* O vacancy with 2 H added, near the interface between amorphous SiO2 and the amorphous InGaZnO4 beneath it (model 2), in the amorphous InGaZnO4, 1.2 Å away from interface 1: HISS (remark: one site in one model; the defect moves or rebonds away from this site; a nearby site is lower; a lower structure may be missing; the passivant doesn't stay bonded at the defect; an unsure charge correction; not checked against measurements) ΔE_pass relative to H2 molecules, E_F at mid-gap of a-InGaZnO4 (negative = exothermic) -3.92 eV
* an O vacancy with added 2 H near the interface of amorphous Al2O3 on amorphous InGaZn4O7, 0.7 Å into the amorphous Al2O3 from interface 1: HSE (remark: one site in one model; includes a wider rearrangement of the stack; a lower structure may be missing; the passivant doesn't stay bonded at the defect; not checked against measurements) ΔE_pass relative to H2 molecules, E_F at mid-gap of a-InGaZn4O7 (negative = exothermic) -3.32 eV